## ZrTi5W2Zn4 (I4/mmm)
HSE results
volume: 16.3 Å³/atom

## Cr3Al (Fm-3m, no. 225)
r2SCAN+rVV10 results
remark: doubtful
volume: 13.4 Å³/atom

## Au2NiIn (I4/mmm, no. 139)
PET-OMat-S (machine-learned potential) results
volume: 16.9 Å³/atom

## Sc2Mn2Ni3Rh (Fmmm)
HSE results
remark: doubtful: the cell isn't fully relaxed
volume: 14.8 Å³/atom

## Nb5VC6 (P-3m1)
r2SCAN+rVV10 results
volume: 10.8 Å³/atom

## TaCo2B2 (I4/mmm, no. 139), (110) plane strained biaxially by -2.25%
r²SCAN results
volume: 9.2 Å³/atom

## AuGeAs2 (C2/m, no. 12), under 5 GPa
r²SCAN results
volume: 19.0 Å³/atom

## HfSe2 (Fddd)
HSE results
volume: 26.2 Å³/atom